First-principles data

| Crystal | Space group | Method | Bulk modulus K [GPa] |
|---|---|---|---|
| monoclinic Cs$_{2}$MgPbS$_{2}$Se$_{2}$ | #5 | PBEsol | 21 |